Calculated properties

We ran rVV10 on thortveitite-type indium digermanate in C2/m and found that its computed largest energy gap near the Fermi level is 1.955 eV and its computed electronic gap between occupied and empty levels is 1.955 eV. Measurements on it find a band gap of 4.43 eV.